- orthorhombic Sr4CoSbO8 in Cmmm, orthorhombic: r²SCAN+U second-order elastic constant C11 192 GPa, second-order elastic constant C12 84.8 GPa, second-order elastic constant C13 60.4 GPa, second-order elastic constant C22 247 GPa, second-order elastic constant C23 87.6 GPa, second-order elastic constant C33 165 GPa
- monoclinic Sc6As3P2Se in C2/m, monoclinic: r2SCAN second-order elastic constant C11 208 GPa, second-order elastic constant C12 37.9 GPa, second-order elastic constant C13 40.7 GPa, second-order elastic constant C22 180 GPa, second-order elastic constant C23 68.9 GPa, second-order elastic constant C33 175 GPa